Calculated properties

MoSiC₂ (space group P3m1), biaxial ε∥ = +1.6%, (101̄0) plane / LDA / atomic volume 11.3 Å³ per atom
SnSi5 (space group P3m1) / TPSS / atomic volume 22.5 Å³ per atom
GaAuF₄ (space group Cmmm) / PBE+D3(BJ) / atomic volume 15.2 Å³ per atom
BiSbCl₃I₃ (space group P3) / PBE+D3(BJ) / atomic volume 36.0 Å³ per atom